When AlScTa2O8 (space group P2) is calculated with GGA-PBEsol, the lattice constant a is 4.655 Å, the lattice constant b is 5.585 Å, the lattice constant c is 4.998 Å, the density is 7.179 g/cm³, the mean distance to the nearest neighbour is 1.929 Å and the β of the conventional cell is 90.06 °.

When Ca2O6SnTi (space group P4/mmm, no. 123) (pressurized to 6 GPa) is calculated with PET-OMat-S (machine-learned potential), the volume is 12 Å³/atom.

When ordered In0.125Al0.875N (space group P4/mmm, no. 123) is calculated with HSE06@PBE, the theoretical smallest direct gap is 4.995 eV.

We ran PBE+rVV10L on L12 InLa3 (space group Pm-3m, no. 221) and found that its lowest optical phonon at the zone centre (negative if imaginary) is 38.91 cm⁻¹.